Calculated properties

Q: What does r²SCAN+rVV10 give for Bi4SeS in P-3m1?
A: The volume per atom is 30.0 Å³ per atom.